[PBEsol] Sr4AuZn3 (#25), Ni_{Au} center, 1-in-4 replacement: electronic density of states near the Fermi level (within about 0.4 eV) = 0.764 states/eV per atom
[r²SCAN+SOC] Hf2CuGa (#225): electronic density of states near the Fermi level (within about 0.4 eV) = 0.450 states/eV per atom
[HSE06] Ta2Pd3 (#139), W_{Ta} center, 1-in-10 replacement: electronic density of states near the Fermi level (within about 0.4 eV) = 0.516 states/eV per atom
[PBEsol] RuPt (#187): electronic density of states near the Fermi level (within about 0.4 eV) = 1.354 states/eV per atom
[LDA] NbFeP (#62): electronic density of states near the Fermi level (within about 0.4 eV) = 0.504 states/eV per atom
[LDA] W3VS7Se (#6): electronic density of states near the Fermi level (within about 0.4 eV) = 0.304 states/eV per atom
[r²SCAN+rVV10] Pd5S2 (#2), Cu_{Pd} center (10-fold site), 1-in-20 replacement (remark: doubtful: the average over energy may be far from the value at the Fermi level itself, and can even change the other way): electronic density of states near the Fermi level (within about 0.4 eV) = 0.544 states/eV per atom
[HSE06] MgLa2Ni4Sb3 (#115), Mg_{Sb}[0] center (5-fold site), 30 atoms per supercell: electronic density of states near the Fermi level (within about 0.4 eV) = 0.416 states/eV per atom
[HSE06] HgInCl (#139), Cd_{In} center, 1-in-10 replacement: electronic density of states near the Fermi level (within about 0.4 eV) = 0.110 states/eV per atom
[HSE12s] HfNbCoSi2 (#12): electronic density of states near the Fermi level (within about 0.4 eV) = 0.364 states/eV per atom
[OFR2] Ti2Ag (#139), Na_{Ag} center, 11.1% Na substitution: electronic density of states near the Fermi level (within about 0.4 eV) = 0.843 states/eV per atom
[r2SCAN] ScZrSe3 (P-6c2): electronic density of states near the Fermi level (within about 0.4 eV) = 0.280 states/eV per atom, VRH shear modulus G = 36.08 GPa, polycrystalline Young's modulus (Hill) = 86.18 GPa, elastic modulus C11 = 78.87 GPa, elastic modulus C12 = 25.14 GPa, elastic modulus C13 = 21.83 GPa
[HSE06+D3(BJ)] TiMo3S7Se (Pm), Te substituting for S (site 6 of 7), 1 in 28: electronic density of states near the Fermi level (within about 0.4 eV) = 0.203 states/eV per atom
[r2SCAN] Y4SbAsSe2 (#10), Y_{i}[0] center, 32 atoms per supercell: electronic density of states near the Fermi level (within about 0.4 eV) = 0.404 states/eV per atom
[PBEsol] Zr2AgS4 (#141): electronic density of states near the Fermi level (within about 0.4 eV) = 0.389 states/eV per atom
[HISS] ScNi2Ge3 (#139): electronic density of states near the Fermi level (within about 0.4 eV) = 0.349 states/eV per atom